r2SCAN gives Mg_Pb in Pb3SbZr5 (P63/mcm, No. 193) (1 out of 12) a substitutional energy of 1.41 eV.
rVV10 predicts that Bi substituting for Mo (site 2 of 3) in Mo3S5Se (P3m1) (1 in 12) (remark: doubtful) has a substitutional energy of 5.84 eV.